{"formula": "the aqueous cleavage of the Si-O bond of Si(OH)3-OGe(OH)3 (a cluster model of SiGe's oxide) by H3PO4", "case": "3 further explicit waters, etchant at 1 mol/L, associative path", "xc": "ωB97M-V/SMD//B3LYP-D4", "remark": "this method missed its lab check; the change with temperature is unreliable", "maximum Gibbs energy rise from the reactants or any minimum to a later transition state at 80 °C [kJ/mol]": 75.5, "log10 k (Eyring, per bond, k in s⁻¹, 80 °C, 1 M etchant)": 1.7, "maximum Gibbs energy rise from the reactants or any minimum to a later transition state at 160 °C [kJ/mol]": 95.8, "log10 k (Eyring, per bond, k in s⁻¹, 160 °C, 1 M etchant)": 1.4}
{"formula": "gas-phase proton-transfer reaction SiHCl3 + CH3CH(CH3)OH → SiCl3OCH(CH3)2 + H2", "xc": "r2SCAN-D4//ωB97X-D3(BJ)", "enthalpy of reaction at 298 K [kJ/mol]": -113.6}
{"formula": "net reaction MoBr4(gas) + 2 CH3CH(CH3)OH(gas) → Mo(solid) + 2 CH3C(CH3)O(gas) + 4 HBr(gas)", "xc": "ωB97M-V with measured sublimation enthalpies", "remark": "this method missed its lab check", "enthalpy of reaction at 298 K [eV]": 0.90}
{"formula": "C54 TiSi2(001) / one sheet of h-BN / C54 TiSi2(001) junction", "case": "listed from the bottom up, matched at 1:4:1 surface cells, strained by up to 2.8%, each crystal's close-packed rows turned from the last one's by 29° then 29°, with a the shortest axis and c the longest, taking the sheet's zigzag rows", "xc": "r2SCAN + Landauer transport", "remark": "this method missed its lab check on sharp joins of pure metals; an idealized interface", "area-normalized resistance [fΩ m²]": 7.71, "mean probability of electron backscattering at the interface [%]": 79.6, "Landauer–Büttiker conductance per unit area [×10¹⁵ S/m²]": 0.1032}
{"formula": "non-crystalline In–Ga–Zn oxide with [In]:[Ga]:[Zn] = 2:1:1", "case": "O atom (bonded to 3 In and 1 Ga; 2.90 Å from the defect) at an O vacancy holding one H (charge +1; as H on metal; the missing O was bonded to 2 In and 1 Ga; nearest metals In at 2.1 Å, In at 2.1 Å, Ga at 2.8 Å, Zn at 3.7 Å and Ga at 3.9 Å)", "xc": "HSE06 on r2SCAN geometries", "remark": "such values missed their lab check; a learned potential made the glass; includes a lasting rearrangement of the glass", "NQCC C_Q for ¹⁷O [MHz]": -2.04}
{"formula": "beta-nickel monoaluminide", "case": "indium dopant on an aluminum site", "xc": "RPBE", "remark": "not checked against measurements", "relaxation volume [Å3]": 8.0, "formation energy sensitivity to equibiaxial tensile strain in the (001) plane, ∂E_form/∂ε [meV/%]": -51, "formation energy change per unit tensile strain under [100] uniaxial stress [meV/%]": -15}
{"formula": "hydroxylated monoclinic HfO2(-111), with 2.3 terminal OH and 2.3 bridging OH per nm²", "case": "etch step *Hf + *OH + HF(g) → *Hf-F + H2O(g) (HF turning OH into H2O), 1.31 nm² cell", "xc": "rev-vdW-DF2//r2SCAN+rVV10", "remark": "not checked against measurements; a better way to the gas may need less", "desorption energy of the product molecule [eV]": 1.04}
{"formula": "a free-standing (101) film of 6 cation layers cut from tetragonal (P42/nmc) ZrO2", "case": "indexed on a 3.6 × 3.6 × 5.2 Å cell, bare, doped with 1 Si for Zr per 45 Å² cell, dopants in the second cation layer", "xc": "r2SCAN+rVV10", "remark": "not checked against measurements; the k-mesh can miss a band edge", "E_vac − E_VBM at the surface closest to the dopants [eV]": 7.27, "ionisation energy of the far face [eV]": 7.15, "E_vac − E_CBM at the surface near the dopants [eV]": 2.99, "χ (surface far from the dopants) [eV]": 2.87, "calculated E_gap (counting any surface states) [eV]": 4.28}
{"formula": "amorphous Ga-Zn mixed oxide with a molar Ga-to-Zn ratio of 1:1", "case": "O atom (neighbours Ga at 1.84 Å (which has 3 O), Ga at 1.86 Å (4 O), Zn at 2.14 Å (4 O); 1.97 Å from the defect) at an O vacancy (charge +1; the missing O was bonded to 2 Ga and 1 Zn; nearest metals Ga at 1.5 Å, Ga at 2.0 Å, Zn at 2.1 Å, Ga at 3.3 Å and Ga at 3.4 Å)", "xc": "LAK on r2SCAN geometries", "remark": "a learned potential made the glass; this form is never the stable one in HSE06", "spin-up minus spin-down s-electron count in the atomic PAW sphere [electrons]": 0.004, "p-electron spin moment of the atom within its PAW sphere [electrons]": 0.057}
{"formula": "gaseous RhCl(NH2)⁺", "case": "cation of: amidochlororhodium", "xc": "ωB97M-V//ωB97X-D3(BJ)", "ground-state 2S + 1 value": 3}
{"formula": "Si (elemental silicon)", "case": "substitutional nitrogen dopant, defect charge +1, concentration 1e20 cm⁻³, carrier-phonon scattering not included", "xc": "PBEsol (partly with r2SCAN force constants) + T-matrix and Boltzmann transport", "remark": "the same calculation in r2SCAN missed its lab check on dopants that give free carriers", "lattice contribution to thermal conductivity at 300 K including boundary scattering with Lb = 20 nm [W m⁻¹ K⁻¹]": 12.2, "lattice contribution to thermal conductivity at 300 K including boundary scattering with Lb = 100 nm [W m⁻¹ K⁻¹]": 25.2, "lattice contribution to thermal conductivity at 300 K including boundary scattering with Lb = 1000 nm [W m⁻¹ K⁻¹]": 49.2}
{"formula": "Pca2₁ HfO2 with 6.25% Si on the cation sites", "case": "(111) layer strained biaxially by -1%, random alloy modelled by a single Hf30Si2O64 SQS, no domain walls, long axis as 1 and polarization direction as 3, fluorite taken as the nonpolar reference", "xc": "r2SCAN meta-GGA", "remark": "not checked against measurements; the polar phase is strongly distorted", "elastic stiffness C11 [GPa]": 295, "elastic stiffness C22 [GPa]": 412, "elastic stiffness C33 [GPa]": 406, "elastic stiffness C23 [GPa]": 151, "elastic stiffness C13 [GPa]": 98, "elastic stiffness C12 [GPa]": 133}